Computed values

An In atom (bonded to 5 O at 2.04 to 2.24 Å) in amorphous In-Ga mixed oxide with a molar In-to-Ga ratio of 2:1 (melt-quench model no. 3, without defects) was studied in r²SCAN with semicore states (remark: such values missed their lab check, which had only other elements; a learned potential made the glass), where its ¹¹⁵In quadrupolar coupling constant C_Q equals -177 MHz.

Within LAK on r²SCAN geometries, an In atom (bonded to 6 O at 2.13 to 2.27 Å) in a-InGaZnO (In:Ga:Zn = 2:3:1) (melt-quench model no. 5, without defects) (remark: such values missed their lab check, which had only other elements; a learned potential made the glass) is found to have a ¹¹⁵In quadrupolar coupling constant C_Q of -90 MHz.

An In atom (bonded to 5 O at 2.07 to 2.54 Å) in a-InGaZnO (In:Ga:Zn = 4:1:1) (melt-quench model no. 6, without defects) was studied in LAK on r²SCAN geometries (remark: such values missed their lab check, which had only other elements; a learned potential made the glass), where its ¹¹⁵In quadrupolar coupling constant C_Q equals -173 MHz.

An In atom (bonded to 5 O at 2.06 to 2.28 Å) in amorphous In-Zn mixed oxide with a molar In-to-Zn ratio of 2:1 (melt-quench model no. 4, without defects) was studied in r²SCAN with semicore states (remark: such values missed their lab check, which had only other elements; a learned potential made the glass; the sign means little, as η is near 1), where its ¹¹⁵In quadrupolar coupling constant C_Q equals -215 MHz.

Within r2SCAN meta-GGA, an In atom (bonded to 6 O; 3.44 Å from the defect) at an O vacancy (charge +2; the missing O was bonded to 2 In and 2 Zn; nearest metals In at 2.2 Å, Zn at 2.5 Å, Zn at 2.5 Å, Zn at 2.9 Å and Zn at 3.2 Å) in a-InGaZnO (In:Ga:Zn = 5:1:6) (remark: such values missed their lab check, which had only other elements; a learned potential made the glass; includes a lasting rearrangement of the glass) is found to have a ¹¹⁵In quadrupolar coupling constant C_Q of 149 MHz and a quadrupole asymmetry parameter η of 0.85.

An In atom (bonded to 4 O; 3.44 Å from the defect) at interstitial H (charge -1; as H on metal; nearest metals Zn at 1.9 Å, In at 1.9 Å, Zn at 2.1 Å, Zn at 2.2 Å and In at 3.4 Å) in a-InGaZnO (In:Ga:Zn = 2:1:3) was studied in r2SCAN meta-GGA (remark: such values missed their lab check, which had only other elements; a learned potential made the glass; usually not the lowest form at this charge; includes a lasting rearrangement of the glass), where its ¹¹⁵In quadrupolar coupling constant C_Q equals -284 MHz and its quadrupole asymmetry parameter η equals 0.69.

An In atom (bonded to 6 O; 3.31 Å from the defect) at an O vacancy holding two H (charge +2; as one H on metal and a hydroxyl; the missing O was bonded to 2 In and 2 Ga; nearest metals Ga at 1.8 Å, In at 2.4 Å, Ga at 2.4 Å, In at 2.4 Å and Ga at 3.4 Å) in amorphous In-Ga oxide (In:Ga = 3:1) was studied in LAK on r²SCAN geometries (remark: such values missed their lab check, which had only other elements; a learned potential made the glass), where its ¹¹⁵In quadrupolar coupling constant C_Q equals 133 MHz.

An In atom (bonded to 6 O; to 5 O without the defect; 3.90 Å from the defect) at an O vacancy holding one H (charge +1; as H on metal; the missing O was bonded to 4 In; nearest metals In at 2.0 Å, In at 2.4 Å, In at 2.4 Å, In at 2.9 Å and In at 3.4 Å) in amorphous In-Zn mixed oxide with a molar In-to-Zn ratio of 5:1 was studied in LAK on r²SCAN geometries (remark: such values missed their lab check, which had only other elements; a learned potential made the glass), where its ¹¹⁵In quadrupolar coupling constant C_Q equals 298 MHz.

An In atom (bonded to 5 O; 2.64 Å from the defect) at interstitial H (charge -1; as a hydroxyl; nearest metals In at 2.6 Å, In at 2.7 Å, In at 2.9 Å, In at 3.2 Å and In at 3.2 Å) in In2O3 (amorphous) was studied in r2SCAN meta-GGA (remark: such values missed their lab check, which had only other elements; a learned potential made the glass; metals trap two of the electrons, and in HSE06 such forms are almost never as stable as charge +1; includes a lasting rearrangement of the glass), where its ¹¹⁵In quadrupolar coupling constant C_Q equals 364 MHz and its quadrupole asymmetry parameter η equals 0.20.

Within LAK on r²SCAN geometries, an In atom (bonded to 5 O; to 6 O without the defect; 2.55 Å from the defect) at an O vacancy with one H 3.9 Å away (charge -1; as H on metal; the missing O was bonded to 1 In and 3 Zn; the metals nearest to the vacant site are In at 1.7 Å, Zn at 1.8 Å, In at 2.4 Å, In at 2.5 Å and Zn at 3.2 Å) in amorphous In-Zn mixed oxide with a molar In-to-Zn ratio of 1:2 (remark: such values missed their lab check, which had only other elements; a learned potential made the glass; it may ionize in a larger cell; metals trap two of the electrons, and in HSE06 such forms are almost never as stable as charge +1; includes a lasting rearrangement of the glass) is found to have a ¹¹⁵In quadrupolar coupling constant C_Q of 250 MHz.

An In atom (neighbours O at 2.08, 2.10, 2.17, 2.19 and 2.23 Å; nearest metal Zn at 3.15 Å; 2.33 Å from the defect) at an O vacancy (charge +2; the missing O was bonded to 2 In and 1 Zn; nearest metals Zn at 1.9 Å, In at 2.2 Å, In at 2.3 Å, In at 3.2 Å and In at 3.5 Å) in a-InGaZnO (In:Ga:Zn = 10:1:1) was studied in r2SCAN meta-GGA (remark: such values missed their lab check, which had only other elements; a learned potential made the glass), where its ¹¹⁵In quadrupolar coupling constant C_Q equals 220 MHz and its quadrupole asymmetry parameter η equals 0.32.

An In atom (bonded to 5 O; 3.09 Å from the defect) at interstitial H (charge +1; as a hydroxyl; nearest metals Zn at 2.4 Å, In at 2.5 Å, Zn at 2.5 Å, In at 2.6 Å and Zn at 3.0 Å) in amorphous In-Zn mixed oxide with a molar In-to-Zn ratio of 1:3 was studied in r2SCAN meta-GGA (remark: such values missed their lab check, which had only other elements; a learned potential made the glass), where its ¹¹⁵In quadrupolar coupling constant C_Q equals -273 MHz and its quadrupole asymmetry parameter η equals 0.49.

Within LAK on r²SCAN geometries, an In atom (bonded to 6 O at 2.10 to 2.38 Å) in amorphous In-Ga mixed oxide with a molar In-to-Ga ratio of 1:1 (melt-quench model no. 5, without defects) (remark: such values missed their lab check, which had only other elements; a learned potential made the glass) is found to have a ¹¹⁵In quadrupolar coupling constant C_Q of 181 MHz.

Within r2SCAN meta-GGA, an In atom (bonded to 5 O; to 6 O without the defect; 2.17 Å from the defect) at an O vacancy with one H 3.5 Å away (charge -1; as H on metal; the missing O was bonded to 3 In and 1 Ga; the metals nearest to the vacant site are In at 1.6 Å, In at 1.8 Å, In at 2.2 Å, Zn at 3.5 Å and Ga at 3.6 Å) in InGaZnO4 (amorphous) (remark: such values missed their lab check, which had only other elements; a learned potential made the glass; metals trap two of the electrons, and in HSE06 such forms are almost never as stable as charge +1) is found to have a ¹¹⁵In quadrupolar coupling constant C_Q of -154 MHz and a quadrupole asymmetry parameter η of 0.20.

An In atom (bonded to 7 O; 3.98 Å from the defect) at an O vacancy holding one H (charge -1; as H on metal; the missing O was bonded to 2 In and 2 Zn; nearest metals Zn at 1.9 Å, In at 2.2 Å, In at 2.3 Å, Zn at 2.3 Å and Zn at 3.0 Å) in a-InGaZnO (In:Ga:Zn = 3:1:1) was studied in HSE06 on r²SCAN geometries (remark: such values missed their lab check, which had only other elements; a learned potential made the glass; it may ionize in a larger cell; metals trap two of the electrons, and in HSE06 such forms are almost never as stable as charge +1; the sign means little, as η is near 1), where its ¹¹⁵In quadrupolar coupling constant C_Q equals -153 MHz.

An In atom (bonded to 6 O; 3.69 Å from the defect) at an O vacancy holding one H (charge +1; as H on metal; the missing O was bonded to 1 In, 2 Ga and 1 Zn; nearest metals Ga at 1.8 Å, Zn at 2.1 Å, Ga at 2.3 Å, In at 2.4 Å and Ga at 3.5 Å) in a-InGaZnO (In:Ga:Zn = 1:4:1) was studied in r2SCAN meta-GGA (remark: such values missed their lab check, which had only other elements; a learned potential made the glass), where its ¹¹⁵In quadrupolar coupling constant C_Q equals -299 MHz and its quadrupole asymmetry parameter η equals 0.56.

An In atom (bonded to 6 O at 2.09 to 2.36 Å) in amorphous In-Ga-Zn oxide (In:Ga:Zn = 3:2:1) (defect-free, quenched sample 4) was studied in r²SCAN with semicore states (remark: such values missed their lab check, which had only other elements; a learned potential made the glass), where its ¹¹⁵In quadrupolar coupling constant C_Q equals 339 MHz.

Within r2SCAN meta-GGA, an In atom (bonded to 6 O; to 7 O without the defect; 2.45 Å from the defect) at an O vacancy (charge +2; the missing O was bonded to 2 In and 2 Ga; nearest metals In at 2.0 Å, Ga at 2.3 Å, Ga at 2.4 Å, In at 2.5 Å and In at 3.5 Å) in amorphous In-Ga mixed oxide with a molar In-to-Ga ratio of 1:2 (remark: such values missed their lab check, which had only other elements; a learned potential made the glass) is found to have a ¹¹⁵In quadrupolar coupling constant C_Q of -150 MHz and a quadrupole asymmetry parameter η of 0.74.

An In atom (bonded to 6 O; 3.72 Å from the defect) at an O vacancy holding one H (charge -1; as H on metal; the missing O was bonded to 2 In and 1 Ga; nearest metals Ga at 1.6 Å, In at 1.6 Å, In at 2.8 Å, Ga at 3.2 Å and Zn at 3.5 Å) in a-InGaZnO (In:Ga:Zn = 2:1:2) was studied in LAK on r²SCAN geometries (remark: such values missed their lab check, which had only other elements; a learned potential made the glass; it may ionize in a larger cell; metals trap two of the electrons, and in HSE06 such forms are almost never as stable as charge +1), where its ¹¹⁵In quadrupolar coupling constant C_Q equals 176 MHz.

An In atom (bonded to 6 O; 3.85 Å from the defect) at an O vacancy (charge 0; the missing O was bonded to 2 Ga and 2 Zn; nearest metals Zn at 1.5 Å, Ga at 1.5 Å, Zn at 2.3 Å, Ga at 2.3 Å and Ga at 3.5 Å) in a-InGaZnO (In:Ga:Zn = 1:3:2) was studied in r2SCAN meta-GGA (remark: such values missed their lab check, which had only other elements; a learned potential made the glass), where its ¹¹⁵In quadrupolar coupling constant C_Q equals 176 MHz and its quadrupole asymmetry parameter η equals 0.52.

Within r2SCAN meta-GGA, an In atom (bonded to 6 O; to 5 O without the defect; 3.96 Å from the defect) at interstitial H (charge +1; as a hydroxyl; nearest metals Ga at 2.5 Å, In at 2.6 Å, Ga at 2.6 Å, Ga at 2.7 Å and In at 2.8 Å) in amorphous In-Ga mixed oxide with a molar In-to-Ga ratio of 1:5 (remark: such values missed their lab check, which had only other elements; a learned potential made the glass) is found to have a ¹¹⁵In quadrupolar coupling constant C_Q of 274 MHz and a quadrupole asymmetry parameter η of 0.54.

Within LAK on r²SCAN geometries, an In atom (bonded to 5 O; to 4 O without the defect; 3.30 Å from the defect) at an O vacancy (charge +2; the missing O was bonded to 2 In and 2 Zn; nearest metals Zn at 2.4 Å, In at 2.6 Å, Zn at 2.6 Å, In at 2.7 Å and In at 3.3 Å) in amorphous In-Ga-Zn oxide (In:Ga:Zn = 5:1:3) (remark: such values missed their lab check, which had only other elements; a learned potential made the glass; includes a lasting rearrangement of the glass) is found to have a ¹¹⁵In quadrupolar coupling constant C_Q of 202 MHz.

Within HSE06 on r²SCAN geometries, an In atom (bonded to 5 O; 3.32 Å from the defect) at an O vacancy (charge 0; the missing O was bonded to 4 Zn; nearest metals Zn at 1.6 Å, Zn at 1.8 Å, Zn at 1.8 Å, Zn at 2.2 Å and Zn at 2.7 Å) in amorphous In-Zn mixed oxide with a molar In-to-Zn ratio of 1:5 (remark: such values missed their lab check, which had only other elements; a learned potential made the glass; it may ionize in a larger cell; the sign means little, as η is near 1) is found to have a ¹¹⁵In quadrupolar coupling constant C_Q of -156 MHz.